compound, space group, experiment, method, ΔE_f [eV per atom]
Al12Nb3Ti, Im-3m, -, MACE-MPA-0 (machine-learned potential), -0.30
Zr2Si, I4/mmm, Zr2Si (I4/mcm): formation enthalpy = -210 kJ/mol (298 K), DFT-PBEsol, -0.76
NbTaTi3, C2/m, -, DFT-PBEsol, 0.05
Pb5Sr3O8, Cm, -, r2SCAN+rVV10, -1.93